First-principles data

Crystal	System	Theory	Calculated energy band gap [eV]
SnSb2Te4	2D slab	PBEsol	0.6